r2SCAN+rVV10 run on 2-atom In cluster on bare C54-TiSi2(001), unreacted with the surface (remark: this method missed its lab check; rests on an intact structure that is metastable against reacting with the surface; the thin slab distorts; the surface is metastable, as it has a lower form) finished: energy change on going from the flat-lying to the heaped or upright form = 1.84 eV
r2SCAN molecular dynamics run on bare buckled-dimer Si(100)-p(2×2) + Br (13.5 nm⁻²), recoil ejection of Br from the surface, PKA: outermost Br with 1 Br–Si bond to the surface, direction: outward normal, cell: 1.18 nm², temperature: 0 K (remark: not checked against measurements) finished: estimated outward kinetic energy of the ejected Br atom after a recoil of 5.369 eV = 0.04 eV
rev-vdW-DF2 on r2SCAN+rVV10 geometries run on non-crystalline In2O3, one H2 molecule, at the minimum-energy site of one simulation cell, centre 2.63 Å from the closest atom of the guest-free glass, closest contact H···O = 2.37 Å (remark: not checked against measurements; a learned potential made the glass; for the intact gas, which may also react with the glass) finished: energy of solution from the gas phase (negative if energetically favourable) = -0.02 eV
HSE06 on r2SCAN geometries run on a-InGaZnO (In:Ga:Zn = 3:2:1), O atom (neighbours Ga at 1.95 Å (which has 4 O), Zn at 2.09 Å (5 O), In at 2.20 Å (5 O), In at 2.23 Å (6 O); 2.53 Å from the defect) at an O vacancy holding one H (charge +1; as H on metal; the missing O was bonded to 1 In, 1 Ga and 1 Zn; nearest metals Ga at 1.8 Å, In at 2.1 Å, Zn at 2.3 Å, Ga at 3.1 Å and In at 3.7 Å) (remark: such values missed their lab check; a learned potential made the glass) finished: ¹⁷O QCC (C_Q) = 2.76 MHz, electric-field-gradient (EFG) asymmetry η = 0.61
HISS run on near-interface Si dangling bond (three N neighbours) with an extra O, Si3N4 on polar-face GaN, 1.0 Å inside the a-Si3N4 layer, measured from interface 2 with the N-face (000-1) of GaN (remark: one site in one model; shallow levels aren't counted; a lower structure may be missing; the passivant also bonds to other atoms; its rebonding leaves an atom further out short of a bond) finished: thermodynamically stable charge state for EF at the GaN valence band maximum = 1 e, equilibrium charge state with EF at the conduction band edge of GaN = -1 e
rev-vdW-DF2 run on amorphous HfO2 surface model (OH coverage = 6.7 nm⁻²), band of the symmetric Mo-O stretch of O bonded to Hf and Mo (mixed with the bend of OH bonded to two Hf; 2 modes per cell) at the reacting site after the step O-H* + MoO2Cl2 → O-MoO2Cl* + HCl, in-plane cell area of 1.2 nm² (remark: such values missed their lab check in r2SCAN+rVV10; one small patch, and a learned potential made the glass; the product may have lower forms) finished: intensity-weighted centroid of the harmonic frequencies = 853 cm⁻¹
optB86b-vdW on r2SCAN geometries run on niobium disilicide (NbSi2) in P6_222, No. 180, point defect W(i) (remark: not checked against measurements) finished: E_sol(W) vs. bulk W = 4.98 eV
r2SCAN run on silicon substituting for hafnium near the interface of amorphous HfO2 on amorphous InGaZn4O7, distance to interface 1 = 2.5 Å, in a-HfO2, O coordination number 7 (remark: one site in one model; shallow levels aren't counted; includes a wider rearrangement of the stack) finished: stable charge state at the VBM of amorphous InGaZn4O7 = 2 e, q(EF = E_CBM), a-InGaZn4O7 = 0.00 e
HSE06 on r2SCAN geometries run on indium gallium oxide (amorphous, 3 In per 1 Ga), In atom (bonded to 5 O; to 6 O without the defect; 2.41 Å from the defect) at an O vacancy holding one H (charge +1; as H on metal; the missing O was bonded to 3 In and 1 Ga; nearest metals Ga at 2.0 Å, In at 2.1 Å, In at 2.2 Å, In at 2.4 Å and In at 3.6 Å) (remark: such values missed their lab check, which had only other elements; a learned potential made the glass) finished: indium-115 quadrupolar coupling C_Q = -132 MHz
binary-encounter-Bethe (BEB) theory on G0W0 levels//ωB97X-D3(BJ) run on gaseous CFCl2Br, name: bromodichlorofluoromethane (remark: not checked against measurements) finished: E(σ_max) for electron-impact ionization = 75 eV
ωB97M-V/SMD//B3LYP-D4 run on HCl-mediated oxidation of the Si-H linkage of cluster SiH2(GeH3)-H (SiGe model) by H2O2 in H2O, concerted oxidation pathway, 3 extra explicit waters, 1 mol L⁻¹ pre-associated etchant (remark: this method missed its lab check) finished: electronic energy of the entrance-channel complex relative to the separated-reactant asymptote = -18.8 kJ/mol, relative electronic energy of the product complex (separated reactants set to zero) = -460.9 kJ/mol
RPBE//r2SCAN+rVV10 run on Ni(111) with 4.8 Cl/nm² on the terrace, etch step *NiCl + *Cl → NiCl2(g) (the Ni is an adatom, and takes Cl from the terrace), surface area of 0.83 nm² per cell (remark: not checked against measurements; another form of the site takes a further ligand with no barrier; the open-shell product is less sure; the saddle may be that of another motion) finished: overall barrier including desorption (largest rise from any state to a later one) = 1.27 eV